Formula; Space group; System; measured; Functional; Remark; Result
sulvanite-type copper vanadium telluride; P-43m; -; -; hybrid DFT (HSE06); -; calculated band gap 1.15 eV
KNaZnO2; C2/c; -; -; hybrid DFT (HSE06); -; calculated min. direct gap 3.45 eV
KCoO2; I-42d; -; KCoO2 (tetragonal, P4/nmm): density 3.65 g/cm³ (powder, directly measured, not X-ray density); r²SCAN+U; -; "mass density 3.65 g/cm^3; decomposition energy ΔE_d (compound minus competing phases) 18 meV per atom"
Au12S5Br2; I-42m; -; -; r²SCAN+rVV10; -; E_f -0.04 eV/atom
CsCo2Te2; I4/mmm; -; -; r²SCAN+rVV10; the magnetic order is undecided; net magnetization 0.00 Bohr magnetons per atom
FeWCl6; P2; -; -; r²SCAN+U+rVV10; -; E_f -1.07 eV/atom
barium oxide; P4/nmm; -; BaO (cubic, Fm-3m): formation enthalpy -548.1 kJ/mol (298 K); r²SCANh; -; E_f -2.64 eV/atom
ZrTiO4; P2/c; -; -; DFT-PBE; -; volume per atom 10.9 Å3/atom
IrB3S3; R3m; -; -; hybrid DFT (HSE06); -; calculated band gap 2.59 eV
Rb2Ni3Se4; Fmmm; -; -; GW (G₀W₀@r²SCAN); -; calculated band gap 1.26 eV
MnCuGe; R3m; -; -; DFT (r2SCAN); -; E_f 0.01 eV/atom
ThSb; Fm-3m; (100) surface; -; r²SCAN+rVV10; -; workfunction 3.48 eV
Ba5PdSn2; Fmmm; -; -; DFT (r2SCAN); -; volume per atom 40.9 Å3/atom
NaTl3; Fm-3m; -; -; DFT (r2SCAN); -; E_f -0.08 eV/atom
icosahedral boron arsenide (B6As); -; -; -; diffusion Monte Carlo on cohesion (with LDA's fixed nodes, against r²SCAN); -; cohesive energy correction ΔE_coh from diffusion quantum Monte Carlo -0.13 eV/atom
CsFePdF6; F-43m; -; CsFePdF6 (cubic, Fd-3m): density 4.51 g/cm³ (X-ray); r²SCAN+U; -; "mass density 4.70 g/cm^3; decomposition energy ΔE_d (compound minus competing phases) 63 meV per atom"